Calculated properties

## tetragonal GeNbO (P-42₁m, #113)
r2SCAN results
ΔH_f: -1.5 eV per atom

## monoclinic PdFe₄Nb₅ (C2/m, #12)
r2SCAN results
ΔH_f: 0.0 eV per atom